Computed values

DFT-r2SCAN run on ilmenite-type zinc tin trioxide finished: highest phonon frequency ω_max = 650 1/cm, ω_LO,max at Γ = 649 1/cm, phonon band center = 344 1/cm, Θ_D from the first moment of the phonon DOS = 660 K, widest gap in the phonon density of states = 24 1/cm, zero-point vibrational energy = 64.0 meV/atom
r2SCAN+U run on Bi2 Ga1 Ni1 O6 (R3, No. 146) finished: highest phonon frequency ω_max = 621 1/cm, ω_LO,max at Γ = 621 1/cm, phonon band center = 295 1/cm, Θ_D from the first moment of the phonon DOS = 565 K, widest gap in the phonon density of states = 30 1/cm, zero-point vibrational energy = 54.8 meV/atom